Calculations on a neutral vacancy on the Zn sublattice (V_Zn) in beta-BaZn₂P₂ (25-atom cell) with DFT-PBEsol yield an average outward displacement of the defect's nearest neighbors of 0.050 Å and a maximum change in position of a host atom of 0.157 Å.

Calculations on a neutral vacancy on the N sublattice (V_N) (site 7 of 8) in In₂GaAl₅N₈ (P3m1, No. 156) (48-atom cell) with DFT-PBE yield an average outward displacement of the defect's nearest neighbors of 0.025 Å and a maximum change in position of a host atom of 0.082 Å.

Calculations on a neutral vacancy on the Cr sublattice (V_Cr) (7-fold site) in Cr₂Te₃ (R3̄, No. 148) (30-atom cell) with DFT (LDA) yield an average outward displacement of the defect's nearest neighbors of -0.047 Å and a maximum change in position of a host atom of 0.110 Å.

Calculations on a neutral vacancy on the Ge sublattice (V_Ge) in GeSiN₂O (Cm, No. 8) (30-atom cell) with DFT-PBEsol yield an average outward displacement of the defect's nearest neighbors of -0.098 Å and a maximum change in position of a host atom of 0.508 Å.

Calculations on a neutral vacancy on the Be sublattice (V_Be) (12-fold site) in Be₁₂Ti (C2/m, No. 12) (26-atom cell) with DFT-PBE yield an average outward displacement of the defect's nearest neighbors of 0.013 Å and a maximum change in position of a host atom of 0.124 Å.

With DFT-PBE, we obtain for a neutral vacancy on the La sublattice (V_La) in CaLaSn (P6₃/mmc, No. 194) (36-atom cell) an average outward displacement of the defect's nearest neighbors of -0.067 Å and a maximum change in position of a host atom of 0.530 Å.

Calculations on neutral antisite Pt on the Ag sublattice (Pt_Ag) in CuPt-type PtAg (32-atom cell) with DFT-PBEsol yield an average outward displacement of the defect's nearest neighbors of -0.011 Å and a maximum change in position of a host atom of 0.032 Å.

Calculations on neutral antisite Al on the Ge sublattice (Al_Ge) in Ti₄AlGeC₂ (P6̄m2, No. 187) (under -1.2% of biaxial strain in the (0001) plane (on the ordered crystal's own axes), 32-atom cell) with DFT-PBE yield an average outward displacement of the defect's nearest neighbors of 0.011 Å and a maximum change in position of a host atom of 0.029 Å.

With DFT-PBEsol, we obtain for a neutral Al vacancy (3-fold site) in Al2NP (R3m) (28-atom cell) an average outward displacement of the defect's nearest neighbors of 0.484 Å and a maximum change in position of a host atom of 0.493 Å.

Calculations on a neutral vacancy on the Au sublattice (V_Au) in Pt₃Au (C2/c, No. 15) (32-atom cell) with DFT-PBEsol yield an average outward displacement of the defect's nearest neighbors of -0.069 Å and a maximum change in position of a host atom of 0.100 Å.

Calculations on neutral antisite Ir on the Ti sublattice (Ir_Ti) in TiIrO₄ (Cmmm, No. 65) (24-atom cell) with DFT-PBEsol yield an average outward displacement of the defect's nearest neighbors of 0.028 Å and a maximum change in position of a host atom of 0.047 Å.

With DFT (LDA), we obtain for a neutral As vacancy (site 3 of 3) in In6PAs5 (C222) (24-atom cell) an average outward displacement of the defect's nearest neighbors of -0.308 Å and a maximum change in position of a host atom of 0.467 Å.